DFT results

Task: estimate the LDA result for Al5Rh6Ti (Cmmm, no. 65).
Answer: average DOS within approximately ±0.4 eV of the Fermi level 0.492 states/eV per atom

Task: estimate the PBEsol result for Ti substituting for Si in FeSi (Pm-3m) (1 in 16) (remark: doubtful: the average over energy may be far from the value at the Fermi level itself, and can even change the other way).
Answer: average DOS within approximately ±0.4 eV of the Fermi level 0.508 states/eV per atom

Q: What does OFR2 give for SrMg2YAu4 (R-3m)?
A: The average DOS within approximately ±0.4 eV of the Fermi level is 0.512 states/eV per atom.

Task: estimate the OFR2 result for Ni on the Au site in Al3Au2Y3 (P31m, no. 157) (1 of 6 replaced).
Answer: average DOS within approximately ±0.4 eV of the Fermi level 0.633 states/eV per atom